Computed values

HSE06 on r2SCAN geometries gives an In atom (bonded to 5 O; 3.91 Å from the defect) at an O vacancy (charge +2; the missing O was bonded to 1 In, 1 Ga and 1 Zn; nearest metals Ga at 2.1 Å, Zn at 2.1 Å, In at 2.3 Å, In at 3.7 Å and In at 3.8 Å) in amorphous mixed oxide of indium, gallium and zinc in the atomic proportions 2:1:1 (remark: such values missed their lab check, which had only other elements; a learned potential made the glass) a quadrupole coupling C_Q of ¹¹⁵In of -288 MHz. r2SCAN predicts that an In atom (bonded to 5 O; 3.31 Å from the defect) at an O vacancy (charge +2; the missing O was bonded to 1 In and 2 Ga; nearest metals In at 2.1 Å, Ga at 2.6 Å, Ga at 2.6 Å, In at 3.3 Å and Zn at 3.4 Å) in amorphous InGaZnO4 of low density (5.53 g/cm³) (remark: such values missed their lab check, which had only other elements; a learned potential made the glass) has a quadrupole coupling C_Q of ¹¹⁵In of 328 MHz and a field-gradient asymmetry η of 0.35.